When a short-circuited Ru(0001)/ZrO2(111)/Ru(0001) capacitor with a polar Pca2_1 film (6 cation planes thick, hcp Ru strained to fit the film, abrupt single-domain model, polarization counted from cubic fluorite, with 1/2 N added for each outermost cation at its top interface) is calculated with LDA on r2SCAN+rVV10 geometries (remark: not checked against measurements; such voltages were far off in lab checks, mostly with the wrong sign), the built-in voltage (Φ_Bn,top − Φ_Bn,bottom)/q at D = 0 is 0.16 V. When the TiN/o-Hf0.5Zr0.5O2/TiN stack in short circuit ((001)-oriented Pca2_1 film, Ti-terminated (111) electrodes) (8 cation planes thick, ordered alloy, rock-salt TiN strained to fit the film, abrupt single-domain model, polarization counted from cubic fluorite, with 1/2 O removed and 1/2 F added for each outermost cation at its top interface) is calculated with RPBE on r2SCAN+rVV10 geometries (remark: not checked against measurements; such voltages were far off in lab checks, mostly with the wrong sign), the built-in voltage (Φ_Bn,top − Φ_Bn,bottom)/q at D = 0 is 0.20 V. We ran TASK on r2SCAN+rVV10 geometries on WZ AlN(0001) between (0001)-oriented ruthenium plates with no voltage across them (8 cation planes thick, hcp Ru strained to fit the film, abrupt single-domain model, with 1/3 N removed for each outermost cation at its top interface) (remark: not checked against measurements; such voltages were far off in lab checks, mostly with the wrong sign) and found that its built-in voltage (Φ_Bn,top − Φ_Bn,bottom)/q at D = 0 is -1.86 V. When a short-circuited Mo(110)/ZrO2(001)/Mo(110) capacitor with a polar Pca2_1 film (8 cation planes thick, bcc Mo strained to fit the film, abrupt single-domain model, polarization counted from cubic fluorite, with 1 O removed for each outermost cation at its top interface) is calculated with RPBE on r2SCAN+rVV10 geometries (remark: not checked against measurements; such voltages were far off in lab checks, mostly with the wrong sign), the built-in voltage (Φ_Bn,top − Φ_Bn,bottom)/q at D = 0 is -0.53 V.